Simulation summary

| crystal | symmetry | system | method | result |
|---|---|---|---|---|
| NaAg7Cr8Hf8S32 | Fmm2 | - | r2SCAN meta-GGA | mass per unit volume 5.27 g/cm³; energy relative to competing phases 14 meV atom⁻¹; cohesive energy (E_coh) 4.70 eV/atom |
| Hf3C2N | P-3m1 | neutral N vacancy, N-rich | r2SCAN meta-GGA | ΔEf 3.5 eV |